Co₂RhTi (space group P4/mmm, #123), gold substituting for rhodium (Au_Rh), 1 in 8 by PBEsol -> electronic density of states near the Fermi level (within about 0.4 eV) 1.246 states/eV per atom
L10 IrV (space group P4/mmm, #123), platinum substituting for vanadium (Pt_V), 1 in 16 by PBEsol -> electronic density of states near the Fermi level (within about 0.4 eV) 1.020 states/eV per atom, spin polarization around the Fermi energy -0.87 %, M_tot per cell 1.32 μ_B, max. atomic spin moment m_s 0.489 μ_B
epsilon-Al₈Fe₅, tin substituting for aluminum (Sn_Al) (11-fold site), 1 in 16 by PBEsol -> electronic density of states near the Fermi level (within about 0.4 eV) 0.581 states/eV per atom, spin polarization around the Fermi energy -51.89 %, M_tot per cell 14.28 μ_B, max. atomic spin moment m_s 1.925 μ_B
N₄TaTi₄ (space group I4/m, #87), neutral tantalum vacancy defect (Vac_Ta), 36-atom cell by r²SCAN -> electronic density of states near the Fermi level (within about 0.4 eV) 0.381 states/eV per atom
Al₈CaSr₃ (space group P3m1, #156), tin substituting for aluminum (Sn_Al) (site 1 of 4), 1 in 24 by PBEsol -> electronic density of states near the Fermi level (within about 0.4 eV) 0.495 states/eV per atom
Co2HfSi2 (space group I4/mmm), Au substituting for Si, 1 in 10 by r²SCAN -> electronic density of states near the Fermi level (within about 0.4 eV) 0.509 states/eV per atom
Al₄InIr₅ (space group P4/mmm, #123), thallium substituting for indium (Tl_In), 1 in 4 by r²SCAN+SOC -> electronic density of states near the Fermi level (within about 0.4 eV) 0.211 states/eV per atom
LaRhSn₂ (space group C2/m, #12) by PBEsol -> electronic density of states near the Fermi level (within about 0.4 eV) 0.497 states/eV per atom